First-principles data

rSCAN gives hexagonal TaAs (tantalum arsenide) (P-6m2) ((0001) in-plane biaxial strain of -1.5%) a volume per atom of 17.0 Å³ per atom.
PBE+U gives orthorhombic CsRbV2F10 (cesium rubidium vanadium fluoride) (Pmc2_1) a volume per atom of 18.2 Å³ per atom.
PET-OMat-S (machine-learned potential) predicts that tetragonal Fe6Ga2C (iron gallium carbide) (P4/mmm) ((100) in-plane biaxial strain of -3.6%) has a volume per atom of 10.7 Å³ per atom.
DFT (LDA) gives monoclinic Al5InP4As2 (Cm) a volume per atom of 21.5 Å³ per atom.